Calculated properties

| compound | method | volumetric mass density [g/cc] | average nearest-neighbor distance [Å] | a [Å] | mean Ba-site bond distance (CN = 6) [Å] | lab value |
|---|---|---|---|---|---|---|
| B1 barium monotelluride | GGA-PBEsol | 5.225 | 3.479 | 6.957 | 3.479 | density = 5.13 g/cm³ (298 K), a = 6.99 Å (rock-salt, 298 K) |